r2SCAN on PBEsol geometries predicts that randomly distributed substitutional Si on Ni sites in NiSi2 (nickel silicide) in Fm-3m (12.1 per 100 lattice sites, or 36% of the Ni sites) (remark: the lattice partly rebuilt itself on relaxing; a cell changed shape, which a film might not allow) has an electronic density of states at the Fermi energy, N(EF) of 0.28 states/(eV atom).

r2SCAN+rVV10 gives yttrium-doped wurtzite Al0.67Sc0.33N (16.7% of cation sites) (stress-free, one quasi-random Al24Sc16Y8N48 cell, lowest unconstrained path found for polarization reversal in 48 formula units) (remark: not checked against measurements) a ferroelectric switching energy barrier of 42.7 meV per formula unit.

rev-vdW-DF2 predicts that SiH2I2 adsorbed on CoSi(100) exposing both Co and Si atoms (remark: an adsorbate has partly split; some starts fell apart, so it may be short-lived) has a maximum Si–H bond distance in the adsorbate of 1.90 angstrom.

r2SCAN+rVV10 predicts that HBr(ads) on clean W(110) (coverage 0.88 per nm², intact) (remark: at best metastable, as a reacted form is lower in r2SCAN+rVV10) has an E_def,surf of 0.06 eV, a molecular deformation energy on adsorption of 0.05 eV, an E_int between the deformed adsorbate and surface of -0.64 eV, a non-local van der Waals contribution to the adsorption energy of -0.25 eV, a ΔZPE_ads of 0.03 eV and a highest-frequency harmonic mode of the adsorbate of 2007 1/cm.

LAK on r2SCAN geometries predicts that SnO2:Ge (P42/mnm, 6.25% of the Sn sublattice, [Ge] = 1.7×10²¹ cm⁻³) (periodic array of neutral dopants, at the undoped r2SCAN lattice, no spin-orbit coupling) (remark: not checked against measurements) has a host-band free-carrier count per dopant of 0.00.

scalar-relativistic r2SCAN predicts that an isolated pair of neutral Br and Bi atoms (lowest electronic state found) has a HOMO energy at 2.4 Å of -5.21 eV.

transition-state theory on r2SCAN+rVV10 gives bis(ethylcyclopentadienyl)ruthenium adsorbed on a full inhibitor layer of butanethiol (bound by BuSH + OH* → C4H9S* + H2O; 2.7 per nm²) on a-TiO2 (4.1 OH/nm²) (1.46 nm² cell) (remark: not checked against measurements; one patch of a glass that a learned potential made; with estimated vibrations) an Arrhenius parameter Ea of molecular desorption at 250 °C of 0.73 eV, a log10(ν_des / s⁻¹) for desorption of the intact molecule at 250 °C of 18.2, a base-10 logarithm of the rate constant for desorption of the intact molecule in s⁻¹ at 150 °C of 9.5, a base-10 logarithm of the rate constant for desorption of the intact molecule in s⁻¹ at 250 °C of 11.2 and a base-10 logarithm of the rate constant for desorption of the intact molecule in s⁻¹ at 350 °C of 12.3.

rev-vdW-DF2//r2SCAN+rVV10 predicts that the reaction O-H* + O-HfCl3* → (O)2HfCl2* + HCl (later ligand exchange; following O-H* + HfCl4 → O-HfCl3* + HCl; the grafted Hf is bonded to one O and one OH of the surface) on a-SiO2 with 4.1 OH/nm² (1.45 nm² cell) (remark: not checked against measurements; one patch of a glass that a learned potential made) has a reaction energy ΔEr to the isolated products of 0.68 eV, a pre-desorption reaction energy (to adsorbed products) of 0.39 eV and a desorption energy of the gas-phase product of 0.28 eV.

r2SCAN+rVV10 on rescaled r2SCAN geometries gives one oxygen atom captured by a single vacancy in Pd in Fm-3m (O next to 3 Pd, including the vacancy's formation, O taken from O2 gas) (remark: not checked against measurements; run without spin, though r2SCAN would give the crystal moments) a solution energy E_sol excluding zero-point energy of 0.99 eV and an E_sol incl. r2SCAN ZPE of 1.01 eV.

r2SCAN + a Boltzmann size-effect model predicts that Li2IrIn in F-43m ((001) top surface, current along [110], single crystal with fully diffuse surfaces) (remark: not checked against measurements; its bulk resistivity comes from a calculation that missed its lab check) has a ρ(295 K) of a square wire, w = h = 5 nm of 28.3 micro-ohm cm, a ρ(295 K) of a square wire, w = h = 10 nm of 18.2 micro-ohm cm and a ρ(295 K) of a square wire, w = h = 20 nm of 12.8 micro-ohm cm.

optB88-vdW//rev-vdW-DF2 gives CH3C(O)2CHC(CH3)O adsorbed on Ni(111) (remark: the same calculation in rev-vdW-DF2 missed its lab check; some starts fell apart, so it may be short-lived) a formation energy w.r.t. CH4(g) + H2O(g) + H2(g) of 5.04 eV.

scalar-relativistic r2SCAN predicts that the Br + Sr system (two neutral atoms in free space) (lowest electronic state found) has a HOMO energy at 2.2 Å of -3.23 eV and a HOMO energy at 2.4 Å of -3.41 eV.

r2SCAN + T-matrix and Boltzmann transport predicts that an oxygen-for-carbon substitution in zinc-blende SiC (charge +1, 1 unpaired electron, no free-carrier scattering, 1e20 defects/cm³) (remark: this method missed its lab check on dopants that give free carriers; leaves out scattering by the defect's spin or reorientation) has a mean rate of pure mass-difference scattering of phonons by defects at 2 THz of 0.0013 ns⁻¹, a mean rate of pure mass-difference scattering of phonons by defects at 3 THz of 0.0070 ns⁻¹, a mean rate of pure mass-difference scattering of phonons by defects at 4 THz of 0.024 ns⁻¹, a mean rate of pure mass-difference scattering of phonons by defects at 6 THz of 0.14 ns⁻¹, a mean rate of pure mass-difference scattering of phonons by defects at 8 THz of 0.67 ns⁻¹ and a mean rate of pure mass-difference scattering of phonons by defects at 12 THz of 0.87 ns⁻¹.

HSE06 on r2SCAN geometries predicts that nitrogen-doped SiGe (F-43m) with a dopant concentration of 8.7×10²⁰ atoms/cm³ (3.7% of the silicon replaced) (ordered alloy, periodic array of neutral dopants, at the undoped r2SCAN lattice, no spin-orbit coupling) (remark: not checked against measurements; one dopant per cell can't show mixed charge states) has a host-band free-carrier count per dopant of 0.00.

transition-state theory on r2SCAN+rVV10 predicts that the reaction PH2(tBu) → PH(tBu)* + H* (opening one of the surface's Si-Si bonds; PH2(tBu) = (tert-butyl)phosphine) on Si(100)-(2×1):Cl with one Cl per dimer atom (1.18 nm² cell, gas at 10 Pa) (remark: this method missed its lab check on sticking probabilities; with estimated vibrations) has a lg(A/s⁻¹) for the forward reaction of the adsorbed reactant, T = 250 °C of 10.4 and a log10(k/s⁻¹) from the adsorbed state at 250 °C of -2.8.

GGA-PBEsol predicts that TaB in Cmcm (remark: not checked against measurements) has a Sharvin conductance per unit area through the (001) plane of 0.574 ×10¹⁵ S/m², a Sharvin conductance per unit area through the (100) plane of 0.459 ×10¹⁵ S/m², a Sharvin conductance per unit area through the (010) plane of 0.568 ×10¹⁵ S/m², a Sharvin conductance per unit area through the (110) plane of 0.476 ×10¹⁵ S/m², a Sharvin conductance per unit area through the (101) plane of 0.501 ×10¹⁵ S/m² and a Sharvin conductance per unit area through the (011) plane of 0.575 ×10¹⁵ S/m².